Computed values

Ta2MnB2 in No. 127
functional: DFT (r2SCAN)
formation energy: -0.70 eV per atom

AgMnTe2 in P4/mmm
functional: r²SCAN+rVV10
formation energy: -0.27 eV per atom